Simulation summary

Q: What does HISS give for an O vacancy near the interface of SiO2 on Si(001) (5.3 Å into the amorphous SiO2 from interface 1) (remark: one site in one model; a metastable level in HSE06; the same calculation in HSE06 missed its lab check)?
A: The +2/+1 CTL with respect to the VBM of Si is 0.19 eV.